DFT results

With r²SCAN+rVV10, we obtain for Au2AgIn (I-4m2) a mean atomic volume of 18.0 Å³/atom.